Crystal  Symmetry  Functional  Bulk modulus [GPa]
LaNiCuGa  #160  PET-OMat-S (machine-learned potential)  76
AlGa₄N₃As₂  #1  PET-OMat-S+D3(BJ) (machine-learned potential)  115
CaCu₃Ge₄O₁₂  #204  HSE  238
RbKZn₂P₂  #164  MACE-MPA-0+D3(BJ) (machine-learned potential)  38